When Yb3LaS6(100) [#11] (terminated by S over YbS) is calculated with r2SCAN+rVV10, the direction-averaged surface stress (tensile positive) is 0.3 N/m.